Computed values

DFT-PBE predicts that the (001) surface plane of MnP-type tungsten phosphide (9.3 Å film) (remark: doubtful: it includes the strain energy of another functional's geometry) has a surface formation energy of 2.17 J/m².

DFT-PBE gives the (110) surface plane of zinc blende mercuric selenide (6.7 Å film) a surface formation energy of 0.16 J/m².

DFT-PBEsol gives the (010) surface plane of orthorhombic Na5LiC6 (sodium lithium carbide) (Imm2) (18.2 Å film) a surface formation energy of 0.41 J/m².

DFT-PBEsol predicts that the (100) surface of NdAu2Si2 (I4/mmm) (4.3 Å film) (remark: not the ground state) has a surface formation energy of 1.25 J/m².

DFT-r2SCAN gives the (10-10) surface plane of hexagonal VN (vanadium mononitride) (P63/mmc) (7.1 Å film) (remark: doubtful: it includes the strain energy of another functional's geometry) a surface formation energy of 2.33 J/m².

DFT-PBE predicts that the (100) surface of NiAgIn4 (I422) (10.2 Å film) has a surface formation energy of 0.48 J/m².

optB86b-vdW gives the (10-10) surface plane of hexagonal WN (tungsten mononitride) (P63mc) (10.1 Å film) (remark: doubtful: it includes the strain energy of another functional's geometry) a surface formation energy of 1.54 J/m².

SevenNet-l3i5 (machine-learned potential) predicts that the (11-20) surface plane of trigonal CdZn2SSe2 (P3m1) (10.1 Å film) has a surface formation energy of 0.35 J/m².

DFT-r2SCAN gives the (100) surface plane of tetragonal SiHfO4 (P4/nbm) (5.0 Å film) (remark: doubtful: it includes the strain energy of another functional's geometry) a surface formation energy of 0.80 J/m².

PET-MAD-S 1.6 (machine-learned potential) predicts that the (111) surface plane of cubic Al (aluminum) (Fm-3m) (18.7 Å film) has a surface formation energy of 1.01 J/m². In the lab, Al (fcc, Fm-3m) shows a mean surface energy of 1.169 J/m² (polycrystal, ultrasonic measurement).

PET-OMat-S (machine-learned potential) gives the (100) surface plane of orthorhombic Si2CN4 (Aea2) (13.8 Å film) a surface formation energy of 1.20 J/m².

DFT-PBE gives the (001) surface plane of monoclinic CoCu intermetallic (P2/m) (12.1 Å film) (remark: doubtful: it includes the strain energy of another functional's geometry) a surface formation energy of 1.63 J/m².

WC gives the (110) surface of TiNbCN (P4/mmm) (4.4 Å film) (remark: doubtful: it includes the strain energy of another functional's geometry) a surface formation energy of 1.77 J/m².

MACE-MPA-0 (machine-learned potential) gives the (11-20) surface plane of rhombohedral GaAlO3 (gallium aluminum oxide) (R3c) (4.9 Å film) a surface formation energy of 1.49 J/m².

DFT-PBE gives the (001) surface plane of tetragonal tungsten disilicide (3.9 Å film) a surface formation energy of 2.38 J/m².

PBE+D3(BJ) predicts that the (11-20) surface of wurtzite MgTe (P63mc) (11.4 Å film) (remark: doubtful: it includes the strain energy of another functional's geometry) has a surface formation energy of 0.45 J/m².